Within r²SCAN+rVV10//rev-vdW-DF2, the reaction Ir(C2H4)2(acac)* → Ir(CH3C(O)CC(CH3)O)(C2H4)2* + H* on Ir(111) precovered with 5.6 CO per nm² (1.61 nm² cell, acac: acetylacetonate) (remark: the same calculation in rev-vdW-DF2 missed its lab check on clean surfaces' barriers; the barrier may be too high, as the path starts above the reactants' lowest state) is found to have an activation barrier from the adsorbed reactant of 0.84 eV and an energy of the transition state relative to the gas-phase reactant of -1.41 eV. the step OH* → H* + O* on the Si-terminated Mo₃Si(110) surface with an O precoverage of 11.8 nm⁻² (1.35 nm² surface supercell) was studied in optB88-vdW//rev-vdW-DF2 (remark: the same calculation in rev-vdW-DF2 missed its lab check on clean surfaces' barriers; the surface itself rearranges; the layer has a lower arrangement that the search missed; the layer rearranges into a higher form than its reference, and a lower one may exist), where its activation barrier from the adsorbed reactant equals 1.50 eV.